Compound	Case	Functional	Remark	Result
gas-phase protolysis SiH(N(CH3)2)3 + N2H4 → Si(N(CH3)2)3(NHNH2) + H2	-	PW6B95-D3(BJ)//ωB97X-D3(BJ)	the same calculation in ωB97M-V missed its lab check on activation energies	enthalpic barrier at 298 K from infinitely separated reactants along the singlet reaction path 141.2 kJ mol⁻¹
a-InGaZnO (In:Ga:Zn = 2:1:2)	O atom (neighbours Ga at 1.88 Å (which has 4 O), Zn at 1.92 Å (3 O), In at 2.06 Å (4 O); 2.83 Å from the defect) at an O vacancy (charge +2; the missing O was bonded to 2 In and 1 Zn; nearest metals In at 2.2 Å, In at 2.3 Å, Zn at 2.5 Å, Zn at 2.9 Å and Ga at 3.5 Å), 1 eV line broadening, absolute energy scale set by the measured peak of ZnO	r2SCAN with a full core hole	not checked against measurements; a learned potential made the glass	absolute height of the 1st of 2 peaks in the oxygen K-edge absorption spectrum 1.02 Mb; X-ray absorption cross-section σ at the 2nd of 2 O K-edge peaks 0.39 Mb